Calculated properties

compound & space group & system & theory & remark & result \\
\hline
GaI$_2$ & C2/m & - & rVV10 & - & unit-cell parameter a 10.50 Å; cell length b 8.566 Å; c-axis length 5.488 Å; calculated density 4.411 g cm⁻³; avg. NN distance r$_{NN}$ 2.599 Å; β (conventional cell) 99.13 ° \\
Sc$_4$In$_3$N$_7$ & R3m & -4.5% uniaxial strain along [0001], other dimensions held & DFT-r2SCAN & without LO-TO splitting & ω$_{max}$(Γ) 671 cm⁻¹ \\
Zn$_5$Ag$_3$Al$_4$ & Cm & - & DFT-PBEsol & - & atomic volume 15.4 Å^3/atom \\
Ta$_2$AlCo$_5$ & C222 & - & EAM (force field) & - & atomic volume 13.0 Å^3/atom \\
V$_5$Pt & P-1 & - & GAM & - & density of states N(E) averaged over approximately E$_F$ ± 0.4 eV 0.929 states/eV per atom \\
Ag$_3$Cd & Pm-3m & - & PET-OMat-S (machine-learned potential) & - & atomic volume 18.6 Å^3/atom \\
BaTaNO$_2$ & P4mm & - & DFT-PBEsol & - & incompressibility 146 GPa \\
RbScC2S6 & R-3 & - & DFT-r2SCAN & - & calculated density 2.283 g cm⁻³; avg. NN distance r$_{NN}$ 1.967 Å; unit-cell parameter a 5.982 Å; c-axis length 24.43 Å; average distance from S to the nearest atom 1.713 Å \\
Nb$_3$HfCN$_3$ & P4mm & - & DFT-HSE06 & - & theoretical band-gap energy 0.00 eV \\
InGa$_3$As$_3$N & Pm & +3.6% uniaxial strain along [001] & DFT-HSE06 & - & atomic volume 21.1 Å^3/atom \\
CsTlIn$_2$I$_4$ & P2/m & - & DFT-HSE06 & - & theoretical band-gap energy 2.67 eV \\
Fr$_2$CuCl$_5$ & P4/mmm & - & DFT-r2SCAN & without LO-TO splitting & ω$_{max}$(Γ) 294 cm⁻¹ \\
Hf3Ti2In & Cmmm & - & PET-MAD-S 1.6 (machine-learned potential) & - & atomic volume 20.3 Å^3/atom \\
Al$_5$P$_4$As & R3m & on the lattice of Ga5P4As & LAK & - & theoretical smallest direct gap 3.110 eV \\
YScN$_2$ & Pmmn & +1.5% biaxial strain in the (001) plane & DFT-HSE06 & - & theoretical smallest direct gap 0.987 eV \\
TiPd2Zn & P4/mmm & - & vdW-DF-cx & - & density of states N(E) averaged over approximately E$_F$ ± 0.2 eV 0.944 states/eV per atom; mean carrier speed at the Fermi energy 2.618 10⁵ m/s \\
ZrNbSi$_2$As$_2$ & P4mm & - & DFT-r2SCAN & - & phonon-induced electrical resistivity parallel to the basal plane at 300 K 18.27 micro-ohm cm; ρ$_c$ (phonon-limited, 300 K) 72.52 micro-ohm cm; electron-phonon coupling constant λ 0.380; electron mean free path λ (300 K) 9.881 nm \\
BaCaCdS$_3$ & Cmcm & - & DFT-r2SCAN & - & one-third of the trace of the high-frequency dielectric tensor 4.892; direction-averaged n(0) 2.212 \\
ZnInF$_6$ & R-3 & +5.4% shear strain between [0001] and [1-100] & DFT-PBEsol & without LO-TO splitting & ω$_{max}$(Γ) 537 cm⁻¹ \\
Al5PSb4 & I-4 & - & B3PW91 & - & theoretical smallest direct gap 2.594 eV \\
zincblende CdTe & F-43m & -1% biaxial strain in the (111) plane & vdW-DF2 & - & strain-induced change in total energy 1.549 meV atom⁻¹; average in-plane stress (tensile positive) -0.552 GPa \\
SrAgF4 & I4/mcm & on the lattice of CaAgF4 & DFT-PBEsol & - & lowest zone-center optical phonon frequency (negative if imaginary) 67.07 cm⁻¹ \\
In$_4$AlP$_4$As & Imm2 & - & DFT-HSE06 & - & theoretical smallest direct gap 1.480 eV; hole effective mass m$_h$* harmonically averaged over directions 0.204 mₑ \\
CdZnSeTe & I2$_1$2$_1$2$_1$ & - & DFT-PBEsol & - & lowest zone-center optical phonon frequency (negative if imaginary) 43.60 cm⁻¹ \\